{"compound": "Re at the Σ17 (530)[001] symmetric tilt grain boundary in bcc Mo", "system": "most stable site, one solute atom per 0.87 nm²", "method": "r2SCAN", "closest Re-Mo separation at the solute atom [Å]": 2.47, "Bader charge of solute Re [e]": -0.80, "site volume of the Re solute from Voronoi tessellation [Å^3]": 15.7}
{"compound": "zinc blende GaN co-doped with 12.5% Ca and 12.5% Ti on the cation sites", "system": "stress-free, one quasi-random Ga36Ca6Ti6N48 cell", "method": "r2SCAN+rVV10", "remark": "not checked against measurements", "lattice parameter a [Å]": 4.592}
{"compound": "GaInO4Zn", "space_group": "R3m", "system": "Mn interstitial (Mn_i)", "method": "r2SCAN", "d_min(Mn–O), q = +2 [Å]": 2.08}
{"compound": "diamond cubic Si", "space_group": "Fd-3m", "system": "B on Si's site next to a vacancy of Si, charge 0, spin 1/2, about Cs symmetry, nucleus: Si with 3 Si at 2.34 Å, with the most spin", "method": "r2SCAN on HSE06 geometries", "net spin within the atom's Voronoi cell [electrons]": 0.521}
{"compound": "a-Ta2O5 between two TiN(001) contacts (5.2 extra O/nm²)", "system": "Ti atom (bonded to 1 O at 1.80 Å and 5 N at 2.13 to 2.35 Å; in the electrode's outer plane) in a stack", "method": "LAK ΔSCF on r2SCAN geometries", "remark": "atoms' shifts narrowly missed their lab check; one small model of the interface", "Ti 2p3/2 binding energy relative to the Fermi level, calibrated to one measured line [eV]": 456.03, "Ti 2p core-level shift (CLS) with respect to the mean line inside the electrode [eV]": 1.11}
{"compound": "wurtzite MgO", "system": "stress-free, space group P63/mmc", "method": "HSE06 on r2SCAN+rVV10 geometries", "remark": "not checked against measurements; the wurtzite cell's phonons weren't tested", "computed E_gap [eV]": 5.12}
{"compound": "a-HfO2 (6.7 OH/nm²)", "system": "HfI4 adsorbed on a full inhibitor layer of acetylacetone (enol) (bound by Hacac + OH* → C5H7O2* + H2O; 3.3 per nm²), less one molecule per cell,, 1.19 nm² cell", "method": "transition-state theory on rev-vdW-DF2//r2SCAN+rVV10", "remark": "not checked against measurements; one patch of a glass that a learned potential made; with estimated vibrations", "Arrhenius activation energy of molecular desorption at 250 °C [eV]": 0.97, "common logarithm of k_des in s⁻¹ for the molecularly adsorbed species leaving intact at 150 °C": 7.0, "common logarithm of k_des in s⁻¹ for the molecularly adsorbed species leaving intact at 250 °C": 9.2, "common logarithm of k_des in s⁻¹ for the molecularly adsorbed species leaving intact at 350 °C": 10.7}
{"compound": "O-deficient, Sb-doped monoclinic ZrO2 (P21/c), 18.8% of cation sites holding Sb and 4.69% of O sites empty for charge neutrality", "system": "stress-free, one quasi-random Zr26Sb6O61 cell", "method": "r2SCAN+rVV10", "remark": "not checked against measurements", "Hill average of the bulk modulus, KH [GPa]": 166, "G_VRH [GPa]": 71}
{"compound": "methylated silica glass (SiCOH) with three Si atoms per methyl group (simulation cell Si30C10O55H30)", "system": "reaction Si-CH3 + H2 → Si-H + CH4 of one molecule with one Si-CH3 bond, at one 1.84 Å bond picked as typical, with the attacked Si bonded to 3 O and 1 C, and the leaving C to 3 H and 1 Si at angles of 111°, 111° and 111° to the bond, in the product", "method": "r2SCAN+rVV10", "remark": "the glass is a bond-switching model", "q_Bader(attacked Si) [e]": 3.13, "q_Bader(attacking H of the molecule) [e]": -0.67}
{"compound": "shandite-type Ni3S2Sn2", "system": "r2SCAN structure", "method": "r2SCAN + Boltzmann transport with a constant mean free path", "remark": "this method missed its lab check; the bands' parts of the mean Hall coefficient nearly cancel, so unequal scattering could change even its sign", "apparent carrier concentration from the magnitude of the mean Hall coefficient at 295 K [×10²² cm⁻³]": 2.58, "Hall mobility per nm of mean free path at 295 K [cm²/Vs]": 1.24}
{"compound": "single F-for-Ti substitution 1.3 Å deep in the Si-terminated C49-TiSi2(021) slab", "system": "axes a < c < b, F relaxes off the site", "method": "BEEF-vdW on rescaled rev-vdW-DF2 geometries", "remark": "the same calculation in rev-vdW-DF2 missed its lab check on pure metals; the real surface would probably be partly covered by its own adatoms; a host atom moved far off its site; metastable, as the impurity lies lower away from the site", "F-for-Ti substitutional energy with μ(F) = E(HF, gas) − ½E(H2, gas) and μ(Ti) = E(solid Ti) per atom [eV]": 2.33, "seg. energy (ref. like site at depth 4.5 Å, negative favors this site) [eV]": -1.94}
{"compound": "amorphous In-Ga-Zn-O (In:Ga:Zn = 2:1:2)", "system": "O atom (bonded to 3 In and 1 Ga; 3.99 Å from the defect) at an O vacancy holding one H (charge +1; as H on metal; the missing O was bonded to 3 In and 1 Ga; nearest metals Ga at 1.9 Å, In at 2.2 Å, In at 2.4 Å, In at 2.5 Å and Ga at 3.4 Å)", "method": "LAK on r2SCAN geometries", "remark": "such values missed their lab check; a learned potential made the glass", "NQCC C_Q for ¹⁷O [MHz]": -4.29}
{"compound": "gas-phase ion-pair formation e⁻ + MoCl(OMe) → MoCl⁻ + OCH3⁺ (rearranged) + e⁻", "method": "CCSD(T)//ωB97X-D3(BJ)", "remark": "not checked against measurements; a ground state's spin is unsure", "0 K thermochemical limit for the reaction [eV]": 9.58}
{"compound": "a-HfO2/a-InGaZn4O7 interface with a nearby oxygen vacancy", "system": "2.7 Å into the amorphous InGaZn4O7 from interface 1, at a site bonded to 1 Ga + 3 Zn", "method": "TASK", "remark": "one site in one model; shallow levels aren't counted; includes a wider rearrangement of the stack; a lower structure may be missing", "thermodynamically stable charge state with EF at the valence band maximum of amorphous InGaZn4O7 [e]": 2, "defect charge state with the Fermi level at the conduction band edge of amorphous InGaZn4O7 [e]": 0.00}
{"compound": "gas-phase insertion reaction of SiH2 with SiH2I2 giving SiH3SiHI2", "method": "PBE0-D3(BJ)//ωB97X-D3(BJ)", "ΔrH(298 K) [kJ/mol]": -256.5}
{"compound": "aqueous conversion of [Hg(C3H4N2)(H2O)5]²⁺ (distorted octahedral, singlet, ligand bound by 1 ring N, protonated at ring N) to [Hg(C3H4N2)(H2O)3]²⁺ (seesaw, singlet, ligand bound by 1 ring N, protonated at ring N)", "system": "balanced by liquid water; ligand, in any protonation state: imidazole", "method": "PBE0-D3(BJ)/SMD//B3LYP-D4 with no outer waters", "remark": "not checked against measurements", "ΔG° at 25 °C [kJ/mol]": -8.2}
{"compound": "an isolated pair of neutral Bi atoms", "system": "lowest electronic state found, relative to the separate atoms", "method": "scalar-relativistic LDA", "remark": "not checked against measurements; lacks spin-orbit coupling, which matters here", "V(r = 1.2 Å) [eV]": 189.2, "V(r = 1.3 Å) [eV]": 123.0, "V(r = 1.4 Å) [eV]": 80.30, "V(r = 1.5 Å) [eV]": 52.39, "V(r = 1.6 Å) [eV]": 33.82, "V(r = 1.8 Å) [eV]": 12.76}
{"compound": "C", "space_group": "Fd-3m", "system": "divacancy (VC–VC), charge 0, spin 1, about C2 symmetry, nucleus: C with 4 C at 1.53 to 1.55 Å, 2.43 Å from the atom with the most spin, mean of 6 alike", "method": "HSE06", "remark": "the ground state is unsure; may be spin-contaminated", "A(¹³C) principal value (smallest in magnitude) [MHz]": 12.1, "A(¹³C) principal value (second largest in magnitude) [MHz]": 12.2, "largest-magnitude principal value of the ¹³C hyperfine tensor [MHz]": 18.7, "core spin-polarisation contribution to the ¹³C Fermi contact term [MHz]": -1.98}
{"compound": "CoSi", "space_group": "P213", "system": "randomly placed Si atoms on Co sites, 12.0 per 100 lattice sites, or 24% of the Co sites", "method": "PBEsol", "remark": "the lattice partly rebuilt itself on relaxing; a cell changed shape, which a film might not allow; not fully relaxed", "ρ_calc [g/cm^3]": 5.54, "volume change relative to the perfect crystal with the same number of lattice sites (uncertainty at least 0.5 percentage points) [%]": 13.2}
{"compound": "decomposition HN(CH3)2* → N(CH3)2* + H* over Si-terminated IrSi(011), indexed with b < a < c", "method": "RPBE//rev-vdW-DF2", "remark": "not checked against measurements", "ΔrE for separately adsorbed species [eV]": 0.18}
{"compound": "As on Se's site in free-standing monolayer 1T-PtSe2", "method": "HSE06", "remark": "such sites, shapes and spins missed their lab check", "net spin polarization N_↑ − N_↓ in the +1 charge state [μB]": 0.0, "shortest As–Pt bond length, charge state +1 [Å]": 2.38, "Bader charge on As (q = +1) [e]": 0.55, "net spin polarization N_↑ − N_↓ in the 0 charge state [μB]": 1, "shortest As–Pt bond length, charge state 0 [Å]": 2.43, "Bader charge on As (q = 0) [e]": 0.43}
{"compound": "Cl-for-Al substitution at the coincidence-type interphase boundary between (110)-oriented NiAl and (0001)-oriented Ru", "system": "substituting for Al 0.7 Å from the interface plane, one solute atom per 0.93 nm², matched at 8:15 surface cells, rotated by 30°, Ru strained by -0.2% and -2.2%", "method": "r2SCAN", "remark": "not checked against measurements; an idealized interface, with no sites tried inside the Ru", "solute segregation energy, referenced to a substitutional site in bulk NiAl (negative values favour segregation) [eV]": -0.67}
{"compound": "amorphous oxide of In and Ga in the atomic ratio 1:2", "system": "In atom (bonded to 6 O; 3.64 Å from the defect) at an O vacancy (charge 0; the missing O was bonded to 2 In and 1 Ga; nearest metals Ga at 1.6 Å, In at 1.9 Å, In at 2.4 Å, Ga at 3.0 Å and Ga at 3.4 Å)", "method": "r2SCAN", "remark": "not checked against measurements; a learned potential made the glass; with the core hole its sign may differ", "initial-state ΔBE(In 1s) vs. the In mean in the defect-free film [eV]": 0.20, "In 1s binding energy shift without final-state effects, relative to the same atom in the absence of the defect [eV]": -0.32}
{"compound": "amorphous SiO2 with 4.1 OH per nm²", "system": "Si atom (in F2Si; bonded to 2 F, and to O and Si of the surface) of reacted SiF2 (inserted into a surface Si-O bond), coverage 0.69 per nm²", "method": "HSE06 ΔSCF on r2SCAN+rVV10 geometries", "remark": "not checked against measurements; one small patch, and a learned potential made the glass; the surface is metastable, as it has a lower form; other products may be lower", "Si 2p3/2 binding energy shift relative to Si bonded to 2 F in gas-phase SiF2 [eV]": -1.72}
{"compound": "Cu_Mo in MoSi2(110) (tetragonal, Mo/Si termination, site depth 0.1 Å)", "method": "r2SCAN+rVV10 on rescaled rev-vdW-DF2 geometries", "remark": "the same calculation in rev-vdW-DF2 missed its lab check on pure metals", "E_sub (Cu replacing Mo, solid Cu and Mo as references) [eV]": 0.50, "seg. energy (ref. like site at depth 4.6 Å, negative favors this site) [eV]": -2.99}
{"compound": "L12 LaSn3", "system": "(110) top surface, current along [001], single crystal with fully diffuse surfaces", "method": "r2SCAN + a Boltzmann size-effect model", "remark": "not checked against measurements; its bulk resistivity comes from a calculation that missed its lab check; the lattice has imaginary phonons at 295 K in one or more functionals", "ρ(295 K) of a square wire, w = h = 5 nm [μΩ·cm]": 47.0, "ρ(295 K) of a square wire, w = h = 10 nm [μΩ·cm]": 36.5, "ρ(295 K) of a square wire, w = h = 20 nm [μΩ·cm]": 31.4}
{"compound": "Be–Au pair (neutral atoms, isolated)", "system": "lowest electronic state found, positive if the Au end is positive", "method": "scalar-relativistic r2SCAN", "dipole at 0.15 Å internuclear separation [D]": 0.26, "dipole at 0.2 Å internuclear separation [D]": 0.25, "dipole at 0.25 Å internuclear separation [D]": 0.16, "dipole at 0.3 Å internuclear separation [D]": -1.66, "dipole at 0.35 Å internuclear separation [D]": -1.84, "dipole at 0.4 Å internuclear separation [D]": -1.77}
{"compound": "amorphous oxide of In and Ga in the atomic ratio 2:1", "system": "O atom (bonded to 1 In and 2 Ga; 2.25 Å from the defect) at interstitial H (charge +1; as a hydroxyl; nearest metals Ga at 2.4 Å, In at 2.7 Å, Ga at 2.8 Å, Ga at 3.0 Å and In at 3.2 Å)", "method": "LAK on r2SCAN geometries", "remark": "such values missed their lab check; a learned potential made the glass", "NQCC C_Q for ¹⁷O [MHz]": 5.85}
{"compound": "aqueous reaction in which H2O2 oxidizes the germanium cluster model GeH(GeH3)F-H at its Ge–H bond", "system": "3 further explicit waters, etchant at 1 mol/L, multistep oxidation", "method": "ωB97M-V/SMD//B3LYP-D4", "remark": "this method missed its lab check; probably too high, as this functional overestimates saddles with a long O-O bond; ωB97M-V's barriers for Ge and SiGe are far above those from measured etch rates", "Gibbs energy of activation at 25 °C taken as the largest increase from the reactants or any preceding minimum [kJ/mol]": 144.0, "decadic logarithm of the Eyring–Polanyi rate per bond in s⁻¹ at 25 °C with etchant at 1 mol dm⁻³": -12.4, "log10 of the dilute-limit bimolecular TST rate constant per bond in M⁻¹ s⁻¹ at 25 °C": -12.4}
{"compound": "gaseous [TaCl5]2", "system": "name: tantalum pentachloride dimer", "method": "r2SCAN-D4//ωB97X-D3(BJ)", "remark": "not checked against measurements", "IP_vert [eV]": 10.02, "adiabatic ionisation potential (AIP) [eV]": 9.59, "E(neutral) − E(anion) with both at the neutral equilibrium geometry [eV]": 2.91, "adiabatic electron affinity Eea [eV]": 3.07, "VDE of the anion [eV]": 3.36}
{"compound": "bare Cu(111)", "system": "reaction Ru(tmm)(CO)3 → Ru(tmm)(CO)2* + CO* (Ru(tmm)(CO)3 = tricarbonyl(trimethylenemethane)ruthenium) at a full inhibitor layer of 1,3-dimethylimidazol-2-ylidene (bound by IMe → C5H7N2* + ½ H2; 3.4 per nm²), less one molecule per cell,, 1.48 nm² cell", "method": "r2SCAN+rVV10", "remark": "the inhibitors move aside, over an unknown barrier", "length of the reacting Ru–C bond in the transition-state structure [Å]": 2.48, "length of the reacting Ru–Cu bond in the transition-state structure [Å]": 2.78, "length of the reacting C–Cu bond in the transition-state structure [Å]": 1.87}
{"compound": "Fe", "space_group": "Im-3m", "system": "hydrogen interstitial at an edge dislocation with Burgers vector b = 1/2⟨111⟩, Burgers vector 1/2⟨111⟩, line along ⟨112⟩, glide plane (110), one defect per 7.0 Å of line", "method": "RPBE", "remark": "the same calculation in r2SCAN missed its lab check; functionals differ widely in iron", "binding energy to the dislocation (positive = attractive) [eV]": 0.31}